Simulation summary

wz-AlN:Ca,Sn with 4.17% Ca and 4.17% Sn as percentages of all cation sites, stress-free, one quasi-random Al44Ca2Sn2N48 cell, uniform polarization reversal through the layered hexagonal structure | LDA (remark: the same calculation in r2SCAN+rVV10 missed its lab check; real films switch at far lower fields) | ideal coercive field from the steepest point of the switching energy profile, forward: 26.7 MV/cm | intrinsic coercive field from the maximum slope of the switching path, backward: 27.0 MV/cm
Sc-substituted polar orthorhombic ZrO₂ with Sc on 6.25% of cation sites, having compensating vacancies on 1.56% and uncompensated vacancies on 3.12% of its O sites, stress-free, one quasi-random Zr30Sc2O61 cell, uniform polarization reversal with oxygen crossing the cation planes, through Pbcm | r2SCAN+rVV10 (remark: this method missed its lab check; real films switch at far lower fields) | ideal coercive field from the steepest point of the switching energy profile, forward: 13.3 MV/cm | intrinsic coercive field from the maximum slope of the switching path, backward: 12.7 MV/cm
Pca2₁ HfO₂ with 12.5% Ce on the cation sites, (111) film at 0% biaxial strain, one quasi-random Hf28Ce4O64 cell, uniform polarization reversal with oxygen crossing the cation planes, through Pbcm | r2SCAN+rVV10 (remark: this method missed its lab check; real films switch at far lower fields) | ideal coercive field from the steepest point of the switching energy profile, forward: 16.4 MV/cm | intrinsic coercive field from the maximum slope of the switching path, backward: 16.2 MV/cm
ferroelectric Pca21-phase HfO₂ with uncompensated V_O (3.12% of O sites), (001) film at -2% biaxial strain, Hf32O62 cell, uniform polarization reversal with oxygen crossing the cation planes, through Pbcm | r²SCAN (remark: the same calculation in r2SCAN+rVV10 missed its lab check; real films switch at far lower fields) | ideal coercive field from the steepest point of the switching energy profile, forward: 21.5 MV/cm | intrinsic coercive field from the maximum slope of the switching path, backward: 21.2 MV/cm
ZrO₂ (polar orthorhombic Pca2₁) doped with Lu on 6.25% of the cation sublattice and charge-balanced by vacancies on 1.56% of O sites, (001) film at +2% biaxial strain, one quasi-random Zr30Lu2O63 cell, uniform polarization reversal with the polar and spacer layers swapping roles | r²SCAN (remark: the same calculation in r2SCAN+rVV10 missed its lab check; real films switch at far lower fields) | ideal coercive field from the steepest point of the switching energy profile, forward: 20.0 MV/cm | intrinsic coercive field from the maximum slope of the switching path, backward: 30.3 MV/cm
wurtzite AlN with Mg on 8.33% of the cation sites and Si on 8.33% of the cation sites, (0001) film at +1% biaxial strain, one quasi-random Al40Mg4Si4N48 cell, uniform polarization reversal through the layered hexagonal structure | r2SCAN+rVV10 (remark: this method missed its lab check; real films switch at far lower fields) | ideal coercive field from the steepest point of the switching energy profile, forward: 34.3 MV/cm | intrinsic coercive field from the maximum slope of the switching path, backward: 34.6 MV/cm
wz-GaN:Be,Sn with 25% Be and 25% Sn as percentages of all cation sites, stress-free, one quasi-random Ga24Be12Sn12N48 cell, uniform polarization reversal through the layered hexagonal structure | PBEsol (remark: the same calculation in r2SCAN+rVV10 missed its lab check; real films switch at far lower fields) | ideal coercive field from the steepest point of the switching energy profile, forward: 30.1 MV/cm | intrinsic coercive field from the maximum slope of the switching path, backward: 29.3 MV/cm
polar orthorhombic (Pca21) Hf0.5Zr0.5O2 with Ti on 12.5% of the cation sites, (001) film at -2% biaxial strain, one quasi-random Hf14Zr14Ti4O64 cell, uniform polarization reversal through the tetragonal structure | LDA (remark: the same calculation in r2SCAN+rVV10 missed its lab check; real films switch at far lower fields) | ideal coercive field from the steepest point of the switching energy profile, forward: 16.0 MV/cm | intrinsic coercive field from the maximum slope of the switching path, backward: 15.4 MV/cm
polar Pca2₁ phase of Hf₀.₅Zr₀.₅O₂ with 3.12 cat.% Sr and 6.25 cat.% Ta, stress-free, one quasi-random Zr15Hf14Ta2SrO64 cell, uniform polarization reversal through the tetragonal structure | PBEsol (remark: the same calculation in r2SCAN+rVV10 missed its lab check; real films switch at far lower fields) | ideal coercive field from the steepest point of the switching energy profile, forward: 13.1 MV/cm | intrinsic coercive field from the maximum slope of the switching path, backward: 12.9 MV/cm
layered La-doped Pca2₁ HfO₂, La on 6.25% of cation sites filling adjacent cation planes ⊥ b in turn, with compensating vacancies on 1.56% of O sites, stress-free, Hf30La2O63 cell, uniform polarization reversal through the tetragonal structure | r²SCAN (remark: the same calculation in r2SCAN+rVV10 missed its lab check; the tetragonal structure is distorted; real films switch at far lower fields) | ideal coercive field from the steepest point of the switching energy profile, forward: 27.8 MV/cm | intrinsic coercive field from the maximum slope of the switching path, backward: 14.9 MV/cm
wz-Al₀.₆₇Sc₀.₃₃N:Mg,Si with 2.08% Mg and 2.08% Si as percentages of all cation sites, stress-free, one quasi-random Al30Sc16SiMgN48 cell, uniform polarization reversal through the layered hexagonal structure | r2SCAN+rVV10 (remark: this method missed its lab check; real films switch at far lower fields) | ideal coercive field from the steepest point of the switching energy profile, forward: 12.4 MV/cm | intrinsic coercive field from the maximum slope of the switching path, backward: 12.0 MV/cm
Hf₀.₅Zr₀.₅O₂ (polar orthorhombic Pca2₁) doped with Lu on 6.25% of the cation sublattice and charge-balanced by vacancies on 1.56% of O sites, (001) film at 0% biaxial strain, one quasi-random Hf15Zr15Lu2O63 cell, uniform polarization reversal through the tetragonal structure | r2SCAN+rVV10 (remark: this method missed its lab check; real films switch at far lower fields) | ideal coercive field from the steepest point of the switching energy profile, forward: 11.1 MV/cm | intrinsic coercive field from the maximum slope of the switching path, backward: 9.1 MV/cm